Simulation summary

At the HSE06 level, missing O atom with N added, near the boundary of amorphous HfO2 on amorphous InGaZn4O7 (d_int = 2.7 Å (in a-InGaZn4O7, from interface #1)) (remark: one site in one model; the glass itself may hold the carrier; this method missed its lab check) shows a defect level (0/-1) above E_V of a-InGaZn4O7 of 1.95 eV.
According to r²SCAN, an O vacancy with added H near the interface of amorphous Al2O3 on amorphous InGaZn4O7 (6.4 Å into the amorphous InGaZn4O7 from interface 1) (remark: one site in one model; a metastable level in HSE06; the glass itself may hold the carrier; the passivant doesn't stay bonded at the defect; includes a wider rearrangement of the stack; the same calculation in HSE06 missed its lab check) has a defect level (+2/+1) above E_V of a-InGaZn4O7 of 0.85 eV.